First-principles data

| Compound | Space group | System | Theory | Remark | Result |
|---|---|---|---|---|---|
| MoWSn₂S₈ | Pmm2 | biaxially strained by -1.5% in the (100) plane | rVV10 | - | density of electronic states g(E) within roughly 0.4 eV on either side of the Fermi level 0.361 states/eV per atom; elastic strain energy 2.391 meV per atom; mean in-plane stress σ_∥ (positive = tensile) -1.319 GPa |
| VAsCl | P3m1 | - | PBE+D3(BJ) | - | enthalpy of formation -0.56 eV atom⁻¹ |
| Sc₂BN₃ | I4/mmm | - | WC | - | cell volume per atom 10.3 Å³ per atom |
| CoTiGe | P6̄2m | - | DFT-PBE | doubtful: it includes the strain energy of another functional's geometry | enthalpy of formation -0.55 eV atom⁻¹ |
| Pd2Au2In3Sn | Amm2 | - | MACE-MPA-0 (machine-learned potential) | - | bulk elastic modulus 70 GPa |
| MgGe₂HfO₅ | P3m1 | - | r2SCAN+rVV10 | - | enthalpy of formation -2.08 eV atom⁻¹ |
| lithium bromide | - | 2D sheet | LAK | - | CBM depth below vacuum 1.57 eV |
| Zn₂EuGe₂ | P4/nmm | biaxially strained by +4.5% in the (110) plane | DFT-PBEsol | - | out-of-plane strain ε_⊥ for the (110) orientation -2.828 % |
| Pt₂Co₂SiGe | P3m1 | - | PET-OMat-S (machine-learned potential) | - | elastic modulus C44 62.00 GPa |
| Ga8PAs6Sb | Pmm2 | - | DFT-PBE | - | m_e* 0.03 mₑ |
| GaFeGe | Fddd | - | DFT-PBE | - | enthalpy of formation -0.12 eV atom⁻¹ |
| SnZnSSe | - | sheet, -2% uniaxial strain in its plane, at right angles to a shortest lattice vector | DFT-PBEsol | - | elastic strain energy 0.526 meV per atom; uniaxial stress (tension positive) -0.156 N/m |